crystal; symmetry; method; volume [Å³/atom]
Ba2Ag2Te3; R-3m; r²SCAN+rVV10; 34.2
monoclinic MgHg₈Cd₇O₁₆; C2/m; hybrid DFT (HSE06); 16.2